First-principles data

We ran HSE on Ir in an interstitial position in beta-trisilicon tetranitride (P6₃/m) (charge 0, spin 1/2, about C1 symmetry, nucleus: N with 3 Si at 1.73 to 1.74 Å, 3.18 Å from the atom with the most spin) and found that its integrated p spin density inside the atomic PAW sphere is 0.006 electrons.
When the band of the wag of AsH2 bonded to Si (one mode per cell) at the reacting site after the step AsH3(g) → AsH2* + H* (at an adatom and the nearest rest atom (bare Si and bare Si)) on clean Si(111)-2×2 with adatoms (1.5 nm² cell) is calculated with r2SCAN+rVV10 (remark: not checked against measurements; the product may have lower forms), the IR intensity per cell with the field normal to the surface is 9.0 km/mol.
When the reaction CH3CH2OH* → CH3CH2O* + H* on Ru(0001) precovered with 1.3 dmpd per nm² (1.59 nm² cell, dmpd: 2,4-dimethylpentadienyl) is calculated with harmonic transition-state theory on r2SCAN+rVV10//rev-vdW-DF2 (remark: the same calculation in rev-vdW-DF2 missed its lab check on clean surfaces' barriers), the log10 of the forward rate constant in s⁻¹ at 200 °C is 8.2, the log10 of the forward rate constant in s⁻¹ at 300 °C is 9.0, the log10 of the forward rate constant in s⁻¹ at 400 °C is 9.6 and the log₁₀(k_−1/s⁻¹), reverse step, per site with θ = 1 for each reacting adsorbate, T = 300 °C is 2.2.
We ran r²SCAN on N on O's site near the interface of amorphous Al2O3 on amorphous InGaZnO4 (2.7 Å into the amorphous Al2O3 from interface 1) (remark: one site in one model; includes a wider rearrangement of the stack; an unsure charge correction; its depth differs with its charge; the same calculation in HSE06 missed its lab check) and found that its thermodynamic charge-state transition energy (+5/+4) measured from the valence band top of amorphous InGaZnO₄ is 0.75 eV and its thermodynamic charge-state transition energy (+4/-1) measured from the valence band top of amorphous InGaZnO₄ is 0.97 eV.
We ran DD-r2SCAN on Mn replacing Ga complexed with Ca replacing Ga in GaN (gallium mononitride) (net magnetization 2 μB (q = +1), 3 μB (q = 0)) (remark: such values missed their lab check) and found that its Franck–Condon shift dFC in charge state +1, from the geometry of charge state 0 is 0.63 eV, its Huang–Rhys factor for lattice relaxation after the charge-state change 0 → +1, evaluated in charge state +1 is 12, its effective mode energy in charge state +1, one-dimensional +1/0 configuration coordinate is 49 meV, its Franck–Condon shift dFC in charge state 0, from the geometry of charge state +1 is 0.76 eV, its Huang–Rhys factor for lattice relaxation after the charge-state change +1 → 0, evaluated in charge state 0 is 14 and its effective mode energy in charge state 0, one-dimensional +1/0 configuration coordinate is 50 meV.
We ran r2SCAN+rVV10 on polar orthorhombic (Pca21) HfO₂ with Al on 12.5% of the cation sites and compensating vacancies on 3.12% of the O sites (εxx = εyy = -2% referred to the polar phase's (111) plane, this phase's own lowest-energy orientation, one SQS realization, Hf₂₈Al₄O₆₂) and found that its cell volume normalized per cation site is 31.93 Å³ and its in-plane film stress, averaged over the two in-plane directions (tensile > 0) is -7.8 GPa.
When an O atom (bonded to 3 In and 1 Zn; 3.38 Å from the defect) at an O vacancy (charge 0; the missing O was bonded to 2 In and 2 Zn; nearest metals Zn at 1.6 Å, Zn at 1.8 Å, In at 1.8 Å, In at 2.5 Å and Zn at 3.7 Å) in amorphous mixed oxide of indium, gallium and zinc in the atomic proportions 3:1:1 is calculated with r²SCAN (remark: not checked against measurements; a learned potential made the glass; with the core hole its sign may differ), the initial-state chemical shift of the O 1s binding energy from its mean in the defect-free film is -0.03 eV and the defect-induced initial-state shift in the O 1s binding energy of the same atom is -0.07 eV.
When Cl replacing O in alpha-gallium sesquioxide (+1 charge state, excluding phonon scattering by free carriers, isotropic average) is calculated with PBEsol (partly with r2SCAN force constants) + T-matrix and Boltzmann transport (remark: the same calculation in r2SCAN missed its lab check on dopants that give free carriers; the defect's scattering is probably a little low), the defect concentration nd that lowers κL by 10% at 300 K is 1.1e+20 cm^-3.
When CH₃N(CH₃)CH₂CH₂* → N(CH₃)₂* + C₂H₄* on Al-terminated Ni₂Al₃(101̄1) is calculated with optB88-vdW//rev-vdW-DF2 (remark: not checked against measurements), the ΔE_rxn (species adsorbed separately) is -0.88 eV.
We ran r2SCAN-D4//ωB97X-D3(BJ) on the protolysis reaction ScBr₃(g) + CH₃C(O)OH(g) → Sc(CH₃C(O)O)Br₂(g) + HBr(g) (remark: the same calculation in ωB97M-V missed its lab check on transition metals' reaction enthalpies) and found that its heat of reaction ΔH at 298 K is -70.2 kJ/mol.
When breakdown of IrH(PF₃)₄* into IrH(PF₃)₃* and PF₃* on an Ir(111) surface carrying a preadsorbed P layer of 5.0 atoms per nm² (surface cell area 1.61 nm²) is calculated with harmonic transition-state theory on r2SCAN+rVV10//rev-vdW-DF2 (remark: the same calculation in rev-vdW-DF2 missed its lab check on clean surfaces' barriers), the log10 of the forward rate constant in s⁻¹ at 200 °C is 4.5, the log10 of the forward rate constant in s⁻¹ at 300 °C is 6.0, the log10 of the forward rate constant in s⁻¹ at 400 °C is 7.0 and the log10 of the fraction of gas-phase collisions with the surface that lead to reaction at 300 °C is -5.9.
We ran HSE06 on r2SCAN geometries on a Zn atom (bonded to 4 O and 1 H; to 4 O without the defect; 2.18 Å from the defect) at an O vacancy with one H 2.6 Å away (charge -1; as H on metal; the missing O was bonded to 3 In and 1 Zn; the metals nearest to the vacant site are In at 1.8 Å, Zn at 2.3 Å, In at 2.3 Å, In at 2.6 Å and Zn at 2.8 Å) in amorphous mixed oxide of indium, gallium and zinc in the atomic proportions 2:1:3 (remark: such values missed their lab check; a learned potential made the glass; it may ionize in a larger cell; metals trap two of the electrons, and in HSE06 such forms are almost never as stable as charge +1) and found that its ⁶⁷Zn C_Q is -15.0 MHz.